r²SCAN predicts that Cu3ScO6 (space group P-3m1) has a shear modulus G of 46 GPa and a tensile modulus of 124 GPa.
r²SCAN predicts that the (100) surface of BaCa2RuO5 (space group Immm) has a specific surface energy of 1.10 J/m2.